Calculated properties

optB86b-vdW predicts that Ti4Cr3N7 in I4mm (remark: not the ground state; doubtful: it includes the strain energy of another functional's geometry) has an E_f of -1.35 eV/atom.